Computed values

formula, space group, functional, remark, net magnetization [Bohr magnetons per atom]
LiAgAs2Te4, Cm, r²SCAN+rVV10, -, 0.00
Ba2TiTaS6, P-3m1, r²SCAN+rVV10, -, 0.00
Pt3Ga4Ge2, I4/mmm, DFT-r2SCAN, -, 0.00
Li2InSn, F-43m, DFT-r2SCAN, -, 0.00
InTa2S4, P3m1, r²SCAN+rVV10, -, 0.00
LiNiO2, P2_1/c, DFT-r2SCAN, the magnetic order is undecided, 0.00
Cs2GeCl4, Pnma, r²SCAN+rVV10, -, 0.00
PbTiS3, Pnma, DFT-r2SCAN, -, 0.00
Heusler Pd2HfGa, -, r²SCAN+rVV10, -, 0.00
Cs4CdP2, C2/m, r²SCAN+rVV10, -, 0.00
1T-Lu2CCl2, -, r²SCAN+rVV10, -, 0.00
LiSnP, P4/nmm, DFT-r2SCAN, -, 0.00
Na4BaP2, R-3m, r²SCAN+rVV10, -, 0.00
Na3N, P6/mmm, DFT-r2SCAN, -, 0.00
SrCa2Au5, Amm2, DFT-r2SCAN, -, 0.00
beta-MgAgSb, -, DFT-r2SCAN, -, 0.00
Rb2Cd2O3, P2_1/c, DFT-r2SCAN, -, 0.00
AgIn2PS2, I-4m2, r²SCAN+rVV10, -, 0.00
BaSb2O6, P-31m, DFT-r2SCAN, -, 0.00
Bi2AuGeTe5, P2/m, r²SCAN+rVV10, -, 0.00
Ac3Pt5, P-62m, DFT-r2SCAN, -, 0.00
SnGeO3, C2/m, DFT-r2SCAN, -, 0.00
Lu2GeTe4, Fd-3m, r²SCAN+rVV10, -, 0.00
LuCoAl5, P4/mmm, DFT-r2SCAN, -, 0.00
SbIO6, R-3, r²SCAN+rVV10, -, 0.00
Ga2OSe2, Cm, r²SCAN+rVV10, -, 0.00
BaGeO3, P-1, r²SCAN+rVV10, -, 0.00
ThCo2B2C, I4/mmm, DFT-r2SCAN, -, 0.00
Sc2WO6, P321, DFT-r2SCAN, -, 0.00
SrMg5P4, P-3m1, r²SCAN+rVV10, -, 0.00
LiReO4, I41/a, DFT-r2SCAN, -, 0.00
CsPbF3, R3m, r²SCAN+rVV10, -, 0.00